First-principles data

compound	symmetry	system	method	remark	result
Ir₄Si₅	P2₁/m, No. 11	r2SCAN cell and atomic positions, with c > a > b	HSE06 + Boltzmann transport with a constant mean free path	the same calculation in r2SCAN missed its lab check; so anisotropic that a polycrystal's value can lie far from the mean	Hall carrier concentration nH at 295 K (from the magnitude of the mean RH) 1.10 ×10²² cm⁻³; Hall mobility at 295 K normalized to a 1 nm mean free path 1.92 cm2/V·s
the reaction Ti(CH3)Cl3* + SiCl3* → Ti(CH3)Cl2* + SiCl4* on Si-terminated C54-TiSi2(111)	-	-	harmonic transition-state theory on optB88-vdW//rev-vdW-DF2	the same calculation in rev-vdW-DF2 missed its lab check on barriers; a pose that displaces a surface atom is lower; only an estimate, as no saddle converged	log10 of the reverse rate constant in s⁻¹ at 300 °C, per site at unit coverages 9.5
4H-SiC	P63mc	interstitial Ni, net spin 1 μB at charge +1 and 0 μB at charge 0	r²SCAN	such barriers missed their lab check, and real ones can be far lower	ΔEb for hole capture, q = 0 (classical, from potential energy curves along the configuration coordinate) 0.00 eV; Marcus barrier for hole capture in charge state 0 0.01 eV
SiO₂ on 4H-SiC(0001) and (000-1) (model 4)	-	C atom (bonded to 1 C at 1.52 Å and 3 Si at 1.95 to 2.01 Å; 1.5 Å from the defect's centre; 1.3 Å into the 4H-SiC from the interface at the Si face (0001) of 4H-SiC) at a C dangling bond (backed by three C, a C on a Si site of the top layer) (charge +1; 1.2 Å into the 4H-SiC from the interface at the Si face (0001) of 4H-SiC) in a stack	HSE06 ΔSCF	atoms' shifts narrowly missed their lab check; one small model of the interface	ΔEB(C 1s) relative to the mean EB inside the 4H-SiC without the defect 1.76 eV
iron atom replacing sulfur in a free-standing 2H-WS₂ monolayer	-	-	rev-vdW-DF2	such values missed their lab check	charge-state transition level (+/0) referenced to the VBM 0.40 eV; charge-state transition level (+/0) under the CBM 1.46 eV; vacuum-aligned ε(+1/0) -5.53 eV; charge-state transition level (0/−) referenced to the VBM 2.09 eV; charge-state transition level (0/−) under the CBM -0.23 eV; vacuum-aligned ε(0/-1) -3.84 eV
V_O in a-InGaZnO₄ (cooling rate 270 K/ps)	-	structure 1, 168 atoms per cell	r²SCAN	a learned potential made the glass; not checked against measurements; corrected for the glass's own relaxation	percolation threshold energy for long-range hopping above the most stable site, charge state +2 1.52 eV
amorphous In-Zn oxide (In:Zn = 2:1)	-	hydroxyl's O at interstitial H (charge +1)	HSE06 on r2SCAN geometries	such values missed their lab check; a learned potential made the glass; some sites include a lasting rearrangement of the glass	average absolute ¹⁷O quadrupole coupling constant C_Q for 8 sites 4.97 MHz; smallest absolute ¹⁷O NQCC (C_Q) of 8 oxygen sites 3.54 MHz; ¹⁷O NMR quadrupolar coupling magnitude abs(C_Q), highest of 8 sites 5.80 MHz; ¹⁷O C_Q magnitude std. dev. (1σ, 8 sites) 0.76 MHz
cubic AsGa	-	Ga-site Ta (Ta_{Ga}), each chemical potential set to the energy per atom of the pure element	HSE06	a hybrid suits this metal reservoir poorly; not checked against measurements	E_form (EF at midgap) 2.40 eV; most stable charge state with the Fermi level at midgap 0.00 e; formation energy at the VBM for charge state +2 1.72 eV; formation energy at the VBM for charge state +1 1.84 eV; formation energy at the VBM for charge state 0 2.40 eV
oxygen-vacancy–sulfur complex near the interface of an amorphous Al₂O₃ film on amorphous InGaZn₄O₇	-	d_int = 0.1 Å (in a-Al₂O₃, from interface #1)	HISS	one site in one model; the defect moves or rebonds away from this site; includes a wider rearrangement of the stack; its depth differs with its charge; the same calculation in HSE06 missed its lab check	(+2/0) charge transition level above the VBM of amorphous InGaZn₄O₇ 1.98 eV
wurtzite Al₀.₆₇Sc₀.₃₃N(0001) thin-film capacitor with its top and bottom Al(111) electrodes shorted together	-	8 cation planes thick, ordered alloy with zigzag chains of the rarer cation, fcc Al strained to fit the film, abrupt single-domain model, with 1/3 H added for each outermost cation at its top interface, polarized away from the top interface, planes counted from the interface that the polarization points away from	r2SCAN+rVV10	not checked against measurements; an electrode reconstructed	layer-projected DOS at the Fermi energy, cation layer 7 0.010 per eV per cation; layer-projected DOS at the Fermi energy, cation layer 8 0.065 per eV per cation
cyclo[CH₂CH₂CH₂CH₂CH₂CH₂]_ads → cyclo[CH₂CH₂CH₂CH₂CH₂CH]_ads + H_ads at the N/Ti-terminated TiN(100) surface	-	-	optB88-vdW//rev-vdW-DF2	the same calculation in rev-vdW-DF2 missed its lab check	forward activation barrier from the adsorbed reactant 1.55 eV; transition-state level on the energy profile, with the gas-phase reactant as zero 0.94 eV
Co at the Σ11 (332)[1-10] symmetric tilt grain boundary in fcc Cu	-	one solute atom per 1.20 nm²	RPBE	the same calculation in r2SCAN missed its lab check	ΔE_seg for the most stable segregation site, bulk Cu substitutional reference (negative = attractive) 0.00 eV
an isolated pair of neutral Al and Sb atoms	-	lowest electronic state found, the interaction energy over the bare nuclei's repulsion	scalar-relativistic r2SCAN	not checked against measurements	Coulomb screening function at an internuclear distance of 0.2 Å 0.244; Coulomb screening function at an internuclear distance of 0.25 Å 0.188; Coulomb screening function at an internuclear distance of 0.3 Å 0.150; Coulomb screening function at an internuclear distance of 0.35 Å 0.122; Coulomb screening function at an internuclear distance of 0.45 Å 0.0800; Coulomb screening function at an internuclear distance of 0.5 Å 0.0657
LuOs2	P63/mmc	-	PBEsol + Boltzmann transport	the same calculation in r2SCAN missed its lab check; the mean free path is too short for Boltzmann transport to be reliable	phonon-limited electrical resistivity along a at 673 K 200 uOhm cm; electrical resistivity due to phonon scattering at 673 K, current along c 87.5 uOhm cm; ρph,avg at 673 K (average over directions) 140 uOhm cm
RuOF₄ + N₂H₄ → RuO(NH₂NH)F₃ + HF (gas-phase protonolysis)	-	-	CCSD(T)//ωB97X-D3(BJ)	the same calculation in ωB97M-V missed its lab check on activation energies; its basis overbinds saddles with such heavy atoms, so the barrier is probably too low	enthalpy of the singlet transition state relative to the separated reactants at 298 K -77.0 kJ/mol
gas-phase ion-pair formation e⁻ + SiH3(NsBu2) → SiH3⁻ + NsBu2⁺ (rearranged) + e⁻	-	-	r2SCAN-D4//ωB97X-D3(BJ)	not checked against measurements	thermochemical reaction threshold ΔE(0 K) 6.69 eV